Computed values

Calculations on a surface Al atom (bonded to 7 Al, and to O of the adsorbate; 0.3 Å above the adsorbate-free surface's top heavy atom) beside intact adsorbed RuO4 on bare Al(111) surface (coverage 0.91 per nm²) with r2SCAN+rVV10 (remark: at best metastable, as a reacted form is lower) yield an Al-Al bond length (min) of 2.77 Å, a largest bonded Al–Al distance of 2.97 Å and an Al–O(ads) bond length of 1.76 Å.